formula & space group & system & theory & remark & result & lab value \\
\hline
LaRuIrGa$_{2}$ & #119 & (100) surface, 8.7 Å film & OFR2 & - & density of states within about 0.2 eV of the Fermi level 0.722 states/eV per atom & - \\
V$_{3}$W$_{3}$Ge$_{2}$ & #155 & (10$\bar{1}$0) surface, 5.9 Å film & r²SCAN & - & mean distance to the nearest neighbour 2.476 Å; distance between the film's outermost nuclei 4.519 Å; shortest distance between two atoms 2.394 Å & - \\
Ta3Al2C & P4132 & Na substituting for Al, 1 in 8 & mBEEF & doubtful: the cell isn't fully relaxed & substitution energy 3.31 eV & - \\
BaAg$_{2}$Al & #194 & (10$\bar{1}$0) surface, 11.9 Å film & r²SCAN+SOC & doubtful: it includes the strain energy of another functional's geometry & surface energy 0.91 J/m² & - \\
MgZrIrAl & #216 & - & HSE06 & doubtful: it includes the strain energy of another functional's geometry & formation energy -0.81 eV per atom & - \\
Mg$_{2}$Zn$_{5}$O$_{7}$ & #71 & - & PBEsol & - & formation energy -1.76 eV per atom & - \\
Zr$_{3}$Pt$_{2}$AuAl$_{3}$ & #157 & point defect Pd$_{\mathrm{Pt}}$, 1 in 6 & r²SCAN & - & substitution energy 1.01 eV & - \\
Y7Pd2S2 & - & (010) film, about 15 Å thick (on the ordered crystal's own axes), with Bi for the outermost Y & HSE06 & - & density of states within about 0.2 eV of the Fermi level 0.692 states/eV per atom & - \\
ordered BeGe$_{0.5}$Si$_{0.5}$P$_{2}$ & #82 & - & r²SCAN & - & formation energy -0.40 eV per atom & - \\
Zr$_{4}$NbC$_{4}$ & #87 & point defect Hf$_{\mathrm{Zr}}$, 1 in 16 & HISS & - & density of states within about 0.4 eV of the Fermi level 0.349 states/eV per atom & - \\
aluminum nitride & #216 & point defect Hf$_{\mathrm{Al}}$, 12.5% Hf & HSE06 & - & calculated widest gap near the Fermi level 4.276 eV; calculated gap between filled and empty levels 0.000 eV & undoped AlN (zinc blende, F-43m): band gap = 5.34 eV (indirect) \\
Mo3Si4 & I4/mmm & neutral Si-on-Mo antisite (14-fold site), 35-atom cell, Si-rich & PET-OMAD-S (machine-learned potential) & - & formation energy 0.71 eV & - \\
VNiGe & #11 & (001) surface, 6.7 Å film & LDA & - & density of states within about 0.2 eV of the Fermi level 0.679 states/eV per atom & - \\
Fe$_{5}$Co & #164 & (11$\bar{2}$0) surface, 7.9 Å film & vdW-DF2 & doubtful: it includes the strain energy of another functional's geometry & surface energy 1.92 J/m² & - \\
Hf$_{4}$C$_{2}$AsS & #187 & (11$\bar{2}$0) surface, 5.0 Å film & PBEsol & - & work function 3.76 eV & - \\
Sb₂SSeTe & - & free-standing 2D crystal & optB86b-vdW & doubtful & ionization potential 5.68 eV & - \\